Crystal; Case; Method; Remark; Decadic logarithm of the uptake rate ratio r(Mo(110))/r(SiOCH) at 250 °C; Decadic logarithm of the uptake rate ratio r(Mo(110))/r(SiOCH) at 350 °C
bare Mo(110) vs. methylated a-SiO2 as a SiOCH model (2.8 nm⁻² Si-CH3, 1.4 nm⁻² OH); "initial uptake of tricarbonyl(trimethylenemethane)ruthenium after the inhibitor bis(dimethylamino)dimethylsilane (100 Pa; a full layer wherever it stays), under 10 Pa of precursor"; transition-state theory on rev-vdW-DF2//r²SCAN+rVV10 (no better than guessing on published processes); "this method missed its lab check on sticking probabilities; first steps on ideal surfaces, not a film's selectivity; one patch of a glass that a learned potential made; the slab may have a lower form; this approach missed its lab check on selectivity; uptake on Mo(110) may be too high; uptake on SiOCH may be too high"; 17.2; 14.1